Formula; System; Functional; Minimum O-Mo distance [angstrom]; Oxygen solute charge by Bader partitioning [e]; GB expansion along the plane normal, referenced to the clean GB [angstrom]
O-doped Σ3 (110) twist grain boundary of bcc Mo; interstitial, 1.19 solute atoms per nm²; r²SCAN; 2.03; -1.29; 0.05